First-principles data

GGA-PBEsol gives V_Ta⁰ in TaNbN in P31m, No. 157 (27-atom simulation cell) a N(E) within ~0.4 eV of EF of 0.390 states/eV per atom.
GGA-PBE gives Hg_Al (next to 8 Al and 4 Cu) in Al2Cu in Cmcm, No. 63 (1 out of 24) a N(E) within ~0.4 eV of EF of 0.324 states/eV per atom.
LDA gives TiNiSi2 in P4/mmm, No. 123 a N(E) within ~0.4 eV of EF of 0.529 states/eV per atom.
LDA gives Zr_Sr⁰ in SrZrAs2 in R-3m, No. 166 (28-atom simulation cell) a N(E) within ~0.4 eV of EF of 0.252 states/eV per atom.
GGA-PBE predicts that Li_i⁰ in orthorhombic SrCuO2 (32-atom simulation cell) has a N(E) within ~0.4 eV of EF of 0.197 states/eV per atom.
RPBE gives Ni_Cu (9-fold site) in Cu2Sb in P4/nmm, No. 129 (1 out of 16) a N(E) within ~0.4 eV of EF of 0.314 states/eV per atom.
GGA-PBEsol gives Al_Si (14-fold site) in TiTaSi4 in F222, No. 22 (1 out of 24) (remark: doubtful: the average over energy may be far from the value at the Fermi level itself, and can even change the other way) a N(E) within ~0.4 eV of EF of 0.267 states/eV per atom.
GGA-PBE predicts that LiCrRu2 in Fm-3m, No. 225 has a N(E) within ~0.4 eV of EF of 0.805 states/eV per atom.
GGA-PBE gives Ga_Fe (next to 4 Fe, 4 Ni and 4 Pt) in Fe3Pt2Ni3 in P-4m2, No. 115 (16.7% Ga doping) a N(E) within ~0.4 eV of EF of 0.908 states/eV per atom, a DOS spin polarization near EF of -51.06 %, a cell spin magnetic moment of 19.52 μB and a largest atomic spin magnetic moment of 2.925 μB.
WC predicts that a neutral B interstitial in Ta2NbN3 in Pmc21 (24-atom cell) has a N(E) within ~0.4 eV of EF of 0.245 states/eV per atom.
GGA-PBE predicts that Pd_Pt in C15 SrPt2 (1 out of 16) has a N(E) within ~0.4 eV of EF of 0.568 states/eV per atom.
GGA-PBEsol gives IrPtCu in P3m1, No. 156 (remark: doubtful) a N(E) within ~0.4 eV of EF of 1.135 states/eV per atom.